Relaxed structures from a DFT study of the In vacancy at the P core of the 90° Shockley partial in InP (F-43m)

They can include metastable forms and reference structures, such as a clean host or a free molecule. Learned potentials proposed many of the starting structures, and made any amorphous part.

The defect in the dipole's cell (In287P288, charge -2, net moment 1 μB), relaxed in r2SCAN:
575
Lattice="20.4103 -20.5032 0.021 22.9027 20.5032 -0.0398 0 0 16.707" pbc="T T T"
P 11.423 -10.63 0.012
In 21.093 -9.82 0.005
P 21.149 -7.258 0.008
P 28.292 -7.291 0.002
In 30.699 -6.48 0.009
In 8.947 -6.36 0.012
In 23.56 -6.391 0.007
P 30.769 -3.93 0.012
P 8.844 -3.804 0.013
P 16.503 -3.831 -0.001
P 23.723 -3.83 0.01
In 3.948 -2.978 0.005
In 18.955 -2.978 0.012
In 26.138 -2.946 0.007
P 19.406 -0.446 0.009
P 26.811 -0.438 -0.008
In 1.08 0.425 0.016
In 8.173 0.402 0.038
In 21.826 0.436 0.018
P 22.089 2.99 0.003
P 29.486 2.973 -0.003
P 36.866 2.966 0.015
In 17.383 3.895 0
In 24.512 3.858 0.012
P 17.443 6.438 0
P 24.61 6.418 -0.002
P 31.892 6.425 0.006
In 19.834 7.28 -0.007
In 27.038 7.257 0.009
In 34.317 7.29 -0.009
P 12.641 9.774 -0.016
P 19.837 9.831 -0.008
P 27.054 9.825 -0.011
In 15.051 10.571 -0.009
In 22.233 10.695 -0.015
In 29.472 10.693 -0.004
P 15.024 13.104 0.005
P 22.172 13.253 -0.024
P 29.433 13.258 -0.024
In 24.577 14.106 -0.027
P 3.51 -0.441 0.073
In 33.193 -3.199 0.186
In 14.553 0.588 0.202
In 31.978 3.855 0.17
P 33.748 -0.726 0.977
In 12.059 0.59 1.465
P 35.841 -0.659 1.808
P 12.757 -3.709 1.929
In 12.675 -6.288 2.03
P 11.426 3.033 2.014
In 6.745 3.888 2.036
In 13.789 3.936 2.05
In 9.057 7.268 2.031
In 23.2 17.515 2.048
P 17.605 -17.504 2.096
In 20.013 -16.653 2.1
P 19.903 -14.096 2.096
P 27.073 -14.069 2.07
In 15.05 -13.226 2.096
In 22.309 -13.246 2.094
P 22.282 -10.689 2.092
P 29.434 -10.697 2.079
P 15.055 -10.649 2.092
In 31.842 -9.917 2.089
In 17.479 -9.804 2.097
In 24.681 -9.829 2.093
In 10.217 -9.75 2.112
P 31.825 -7.386 2.096
P 24.718 -7.277 2.094
P 10.231 -7.16 2.099
P 17.536 -7.238 2.103
In 34.243 -6.685 2.145
In 19.965 -6.391 2.1
In 27.119 -6.443 2.092
P 27.207 -3.893 2.092
P 5.21 -3.812 2.106
P 20.135 -3.832 2.109
In 36.503 -3.155 2.057
In 29.604 -3.122 2.109
In 22.57 -2.956 2.104
In 7.636 -2.913 2.142
In 15.29 -2.924 2.063
P 15.921 -0.438 2.124
P 23.044 -0.423 2.09
In 4.762 0.427 2.138
In 18.299 0.424 2.117
In 25.528 0.428 2.068
In 40.785 0.444 2.064
P 33.15 2.757 2.102
P 4.38 2.974 2.075
P 18.517 2.982 2.087
P 25.743 2.988 2.078
In 28.21 3.79 2.091
In 35.455 3.811 2.055
In 20.913 3.853 2.093
P 21.01 6.412 2.085
P 28.267 6.376 2.08
P 35.545 6.402 2.06
P 13.841 6.468 2.081
In 16.247 7.258 2.091
In 23.414 7.278 2.086
In 30.698 7.254 2.119
P 16.239 9.801 2.105
P 23.436 9.84 2.076
P 30.706 9.84 2.084
In 18.628 10.661 2.081
In 25.85 10.696 2.077
P 18.571 13.213 2.077
P 25.804 13.26 2.066
In 20.954 14.093 2.066
In 28.221 14.13 2.072
P 20.813 16.648 2.054
P 22.795 20.059 2.056
P 34.231 -4.186 2.229
P 30.377 -0.656 2.157
P 7.221 -0.376 2.258
P 32.506 -0.486 2.833
P 12.323 -0.416 3.862
In 32.938 -2.934 4.015
In 11.646 -2.881 4.091
P 39.478 -0.432 4.074
In 36.954 0.43 4.06
P 14.929 2.97 4.123
P 36.809 2.987 4.108
P 7.873 3.101 4.145
In 31.96 3.699 4.128
In 39.241 3.83 4.131
In 10.265 3.933 4.114
P 10.254 6.473 4.121
P 24.418 16.651 4.14
In 19.595 17.539 4.126
P 21.215 -17.518 4.186
In 23.615 -16.661 4.188
P 16.269 -14.104 4.18
P 23.503 -14.105 4.183
In 18.685 -13.249 4.184
In 25.898 -13.247 4.176
P 11.423 -10.663 4.192
P 18.68 -10.685 4.18
P 25.86 -10.694 4.179
In 28.258 -9.854 4.174
In 13.835 -9.759 4.172
In 21.093 -9.827 4.182
P 21.157 -7.267 4.182
P 28.269 -7.312 4.181
P 13.866 -7.172 4.152
In 30.677 -6.526 4.19
In 16.318 -6.36 4.186
In 23.566 -6.391 4.185
In 9.027 -6.23 4.193
P 30.669 -4.002 4.206
P 37.668 -3.901 4.182
P 16.446 -3.796 4.194
P 23.739 -3.836 4.186
P 9.061 -3.622 4.2
In 3.919 -2.988 4.184
In 18.919 -2.963 4.184
In 26.158 -2.961 4.207
P 3.509 -0.446 4.181
P 19.395 -0.433 4.24
P 26.689 -0.441 4.167
In 1.096 0.431 4.16
In 14.723 0.398 4.2
In 21.836 0.432 4.184
P 29.437 2.94 4.174
P 22.108 2.987 4.17
In 17.32 3.827 4.167
In 24.534 3.849 4.165
P 31.9 6.323 4.194
P 17.412 6.386 4.178
P 24.629 6.416 4.164
In 19.808 7.249 4.172
In 34.305 7.247 4.151
In 12.652 7.28 4.169
In 27.057 7.268 4.159
P 12.637 9.816 4.171
P 19.824 9.806 4.167
P 27.084 9.845 4.158
In 15.046 10.608 4.21
In 22.22 10.678 4.164
In 29.506 10.735 4.168
P 15.008 13.141 4.249
P 22.161 13.237 4.154
P 29.505 13.321 4.154
In 17.367 14.052 4.164
In 24.564 14.095 4.151
In 29.192 0.379 4.25
In 8.349 0.582 4.388
In 10.838 0.584 5.657
P 35.88 -0.493 6.144
P 34.041 -3.805 6.236
In 36.422 -2.997 6.219
In 25.449 0.437 6.228
In 40.75 0.428 6.159
P 11.432 3.033 6.178
In 28.189 3.829 6.235
In 35.549 3.755 6.246
In 13.825 3.85 6.227
P 13.837 6.406 6.239
P 35.525 6.352 6.238
In 9.065 7.279 6.221
P 23.434 9.824 6.248
In 25.847 10.677 6.244
P 18.572 13.204 6.245
P 25.795 13.241 6.236
In 20.95 14.099 6.236
In 28.209 14.107 6.235
P 20.802 16.658 6.214
In 23.189 17.526 6.223
P 22.798 20.074 6.2
P 17.576 -17.515 6.26
In 19.993 -16.665 6.269
P 19.897 -14.104 6.273
P 27.08 -14.067 6.277
In 15.032 -13.251 6.263
In 22.304 -13.249 6.271
P 15.042 -10.672 6.254
P 22.284 -10.687 6.271
P 29.452 -10.679 6.261
In 31.855 -9.863 6.279
In 10.215 -9.765 6.276
In 17.468 -9.824 6.264
In 24.684 -9.815 6.263
P 17.532 -7.26 6.259
P 24.737 -7.26 6.272
P 31.835 -7.327 6.291
P 10.229 -7.174 6.277
In 19.958 -6.406 6.265
In 27.142 -6.402 6.273
In 34.174 -6.37 6.271
In 12.671 -6.297 6.265
P 20.123 -3.85 6.26
P 27.293 -3.852 6.289
P 5.188 -3.842 6.262
P 12.745 -3.711 6.273
In 22.552 -2.974 6.263
In 29.693 -2.951 6.301
In 7.602 -2.919 6.265
In 15.257 -2.912 6.304
P 30.444 -0.508 6.288
P 6.976 -0.431 6.322
P 23.013 -0.44 6.258
In 4.602 0.422 6.302
In 18.145 0.426 6.312
P 33.126 2.847 6.318
P 4.375 2.982 6.261
P 18.498 2.973 6.257
P 25.731 2.992 6.252
In 20.908 3.835 6.253
In 6.75 3.885 6.26
P 21.009 6.398 6.256
P 28.252 6.4 6.252
In 16.233 7.239 6.27
In 30.693 7.234 6.262
In 23.417 7.261 6.25
P 16.242 9.786 6.288
P 30.706 9.825 6.254
In 18.63 10.654 6.254
P 15.678 -0.377 6.42
In 33.302 0.244 6.716
P 10.569 -0.434 8.038
In 29.053 0.397 8.226
In 37.2 0.382 8.153
In 25.887 -13.205 8.349
In 13.835 -9.809 8.348
In 28.274 -9.82 8.347
P 13.893 -7.234 8.327
P 37.624 -3.909 8.297
P 16.494 -3.844 8.348
In 26.115 -2.962 8.345
In 11.268 -2.903 8.263
P 19.395 -0.457 8.346
P 26.577 -0.433 8.335
P 39.635 -0.446 8.276
In 21.811 0.433 8.327
P 36.83 2.933 8.329
P 7.932 2.982 8.326
P 22.095 2.984 8.344
P 29.358 2.953 8.345
P 15.012 3.1 8.337
In 24.522 3.847 8.338
In 39.241 3.836 8.317
In 10.293 3.892 8.277
P 10.255 6.44 8.301
P 24.615 6.409 8.343
In 34.298 7.225 8.328
In 12.657 7.252 8.322
In 19.842 7.279 8.346
In 27.04 7.251 8.343
P 12.643 9.793 8.329
P 19.84 9.831 8.344
P 27.056 9.819 8.338
In 15.02 10.679 8.34
In 22.236 10.692 8.336
In 29.478 10.675 8.342
P 14.954 13.236 8.341
P 29.436 13.244 8.329
P 22.169 13.251 8.324
In 17.353 14.051 8.316
In 24.574 14.104 8.323
P 24.432 16.662 8.308
In 19.573 17.508 8.294
P 21.201 -17.523 8.358
In 23.599 -16.663 8.363
P 16.26 -14.101 8.356
P 23.503 -14.102 8.359
In 18.679 -13.248 8.359
P 11.412 -10.681 8.367
P 18.669 -10.683 8.358
P 25.87 -10.657 8.353
In 21.084 -9.828 8.357
P 21.14 -7.268 8.36
P 28.301 -7.271 8.362
In 8.946 -6.365 8.366
In 16.335 -6.4 8.351
In 23.551 -6.4 8.356
In 30.699 -6.431 8.378
P 30.789 -3.885 8.396
P 8.845 -3.809 8.368
P 23.703 -3.843 8.359
In 3.941 -2.976 8.356
In 18.944 -2.989 8.354
P 3.5 -0.44 8.422
In 1.066 0.423 8.36
In 8.176 0.406 8.394
In 31.844 3.724 8.384
In 17.391 3.891 8.352
P 31.879 6.327 8.365
P 17.451 6.435 8.352
In 33.174 -3.019 8.532
In 14.563 0.586 8.556
P 33.899 -0.596 9.244
In 12.066 0.591 9.817
P 35.964 -0.611 10.171
P 12.758 -3.717 10.282
P 17.593 -17.513 10.436
In 20.004 -16.659 10.446
P 19.898 -14.102 10.445
P 27.078 -14.067 10.421
In 15.013 -13.278 10.449
In 22.305 -13.248 10.445
P 15.03 -10.692 10.445
P 22.28 -10.69 10.443
P 29.445 -10.688 10.43
In 31.856 -9.906 10.437
In 17.456 -9.831 10.448
In 24.68 -9.825 10.444
P 31.845 -7.376 10.44
P 24.719 -7.271 10.445
In 19.945 -6.408 10.449
In 27.121 -6.421 10.443
In 12.672 -6.298 10.381
P 27.226 -3.868 10.441
In 36.497 -3.116 10.433
In 22.533 -2.973 10.444
In 15.29 -2.929 10.416
P 29.994 -0.487 10.421
P 22.932 -0.431 10.445
In 25.363 0.447 10.403
In 40.768 0.434 10.39
P 4.382 2.975 10.425
P 11.431 3.035 10.365
P 18.528 2.972 10.437
P 25.709 2.993 10.441
In 35.507 3.696 10.426
In 20.925 3.842 10.443
In 28.168 3.823 10.445
In 6.747 3.89 10.387
In 13.794 3.938 10.399
P 35.495 6.307 10.417
P 21.018 6.402 10.435
P 28.245 6.394 10.442
P 13.844 6.471 10.428
In 9.061 7.275 10.382
In 16.245 7.275 10.426
In 23.422 7.267 10.436
P 16.232 9.824 10.42
P 23.439 9.831 10.426
P 30.705 9.816 10.434
In 18.625 10.672 10.426
In 25.851 10.689 10.427
P 18.559 13.224 10.412
P 25.803 13.255 10.415
In 20.946 14.094 10.409
In 28.218 14.128 10.418
P 20.795 16.649 10.383
In 23.185 17.513 10.39
P 22.783 20.058 10.4
In 10.214 -9.769 10.459
P 17.517 -7.262 10.454
P 10.229 -7.176 10.451
In 34.222 -6.529 10.522
P 5.207 -3.813 10.453
P 20.105 -3.848 10.458
In 29.623 -3.027 10.457
In 7.633 -2.913 10.492
P 15.93 -0.443 10.477
In 4.754 0.427 10.488
In 18.313 0.414 10.47
In 30.686 7.224 10.456
P 7.214 -0.376 10.608
P 33.002 2.867 10.562
P 34.152 -4.004 10.655
In 32.33 0.381 10.991
P 12.329 -0.416 12.213
In 11.647 -2.881 12.441
In 37.04 0.411 12.39
P 21.21 -17.522 12.533
In 23.611 -16.668 12.537
P 16.266 -14.109 12.532
P 23.498 -14.112 12.532
In 18.684 -13.253 12.532
In 25.893 -13.258 12.526
P 11.418 -10.677 12.543
P 18.672 -10.691 12.531
P 25.85 -10.706 12.53
In 28.248 -9.878 12.523
In 13.831 -9.768 12.524
In 21.085 -9.835 12.531
P 21.14 -7.276 12.533
P 28.247 -7.339 12.531
P 13.862 -7.18 12.505
In 30.661 -6.599 12.53
In 16.314 -6.366 12.539
In 23.545 -6.404 12.53
In 9.026 -6.23 12.539
P 30.635 -4.079 12.522
P 37.685 -3.9 12.534
P 16.441 -3.801 12.55
P 23.69 -3.85 12.534
P 9.061 -3.622 12.549
In 3.916 -2.989 12.53
In 18.913 -2.967 12.544
In 26.099 -2.987 12.526
P 3.5 -0.447 12.53
P 26.442 -0.442 12.535
P 39.536 -0.438 12.452
In 1.084 0.426 12.51
In 28.829 0.423 12.463
P 14.932 2.969 12.473
P 22.103 2.985 12.538
P 36.832 2.965 12.501
P 7.873 3.099 12.496
In 17.324 3.824 12.511
In 24.526 3.849 12.54
In 39.263 3.829 12.484
In 10.266 3.93 12.463
P 17.414 6.384 12.51
P 24.624 6.415 12.528
P 10.255 6.471 12.471
In 19.81 7.246 12.518
In 34.308 7.232 12.512
In 12.655 7.274 12.518
In 27.048 7.272 12.532
P 12.642 9.809 12.518
P 19.824 9.804 12.508
P 27.08 9.847 12.516
In 15.051 10.601 12.533
In 22.22 10.676 12.511
In 29.501 10.739 12.509
P 22.159 13.236 12.496
P 29.502 13.323 12.5
In 17.381 14.05 12.519
In 24.562 14.093 12.498
P 24.413 16.65 12.482
In 19.617 17.53 12.478
P 19.386 -0.437 12.611
In 14.731 0.397 12.552
In 21.823 0.432 12.579
P 29.355 2.946 12.561
P 31.877 6.354 12.577
P 15.023 13.134 12.559
In 32.931 -3.13 12.747
In 8.348 0.579 12.736
In 31.851 3.766 12.655
P 32.246 -0.658 13.486
In 10.839 0.581 14.005
P 30.196 -0.656 14.358
In 40.771 0.432 14.541
P 11.43 3.029 14.529
P 17.587 -17.514 14.619
In 20.002 -16.666 14.622
P 19.896 -14.106 14.622
P 27.074 -14.077 14.628
In 22.303 -13.256 14.622
In 15.063 -13.223 14.622
P 15.053 -10.651 14.609
P 22.274 -10.696 14.622
P 29.445 -10.698 14.612
In 31.853 -9.902 14.632
In 10.217 -9.751 14.625
In 17.479 -9.813 14.619
In 24.672 -9.835 14.615
P 31.842 -7.369 14.635
P 17.536 -7.251 14.613
P 24.705 -7.282 14.621
P 10.23 -7.163 14.626
In 27.108 -6.457 14.622
In 19.961 -6.401 14.622
In 12.673 -6.291 14.616
P 27.192 -3.906 14.625
P 5.186 -3.84 14.61
P 20.123 -3.846 14.621
P 12.746 -3.706 14.626
In 29.592 -3.152 14.608
In 22.55 -2.97 14.631
In 36.491 -3.036 14.61
In 7.601 -2.919 14.615
P 36.043 -0.493 14.56
P 4.37 2.978 14.612
P 18.492 2.979 14.613
P 25.723 2.999 14.641
In 13.823 3.846 14.577
In 20.901 3.838 14.617
In 35.636 3.834 14.633
In 6.746 3.877 14.611
P 13.835 6.401 14.591
P 21.003 6.401 14.61
P 28.247 6.402 14.627
P 35.552 6.407 14.607
In 16.237 7.219 14.606
In 9.06 7.262 14.573
In 23.41 7.266 14.611
In 30.669 7.287 14.637
P 16.25 9.762 14.609
P 23.429 9.829 14.602
P 30.698 9.862 14.605
In 18.634 10.642 14.601
In 25.844 10.682 14.602
P 18.588 13.193 14.592
P 25.792 13.245 14.588
In 20.962 14.095 14.588
In 28.207 14.109 14.584
P 20.822 16.654 14.568
In 23.207 17.524 14.576
P 22.813 20.072 14.568
In 34.235 -6.564 14.663
P 34.193 -4.026 14.729
In 15.259 -2.91 14.661
P 6.974 -0.432 14.671
P 23.019 -0.437 14.661
In 4.599 0.418 14.652
In 18.145 0.43 14.681
In 25.453 0.448 14.695
In 28.177 3.828 14.655
P 15.678 -0.374 14.779
P 33.206 2.975 14.763
In 33.74 0.496 15.223
P 10.567 -0.433 16.388
In 11.267 -2.901 16.615
In 37.244 0.417 16.606
In 10.289 3.883 16.63
P 21.203 -17.522 16.716
In 23.6 -16.665 16.718
P 16.281 -14.084 16.714
P 23.5 -14.105 16.713
In 18.696 -13.237 16.713
In 25.885 -13.213 16.702
P 18.679 -10.672 16.713
P 25.863 -10.666 16.705
In 13.851 -9.78 16.703
In 28.269 -9.839 16.698
P 13.903 -7.21 16.681
In 16.346 -6.385 16.708
P 37.694 -3.936 16.668
P 39.656 -0.45 16.668
In 29.378 0.412 16.674
P 7.926 2.977 16.679
P 15.005 3.101 16.692
In 39.273 3.853 16.68
P 10.249 6.429 16.656
In 12.652 7.235 16.678
In 17.386 14.02 16.677
P 24.439 16.663 16.668
In 19.625 17.504 16.663
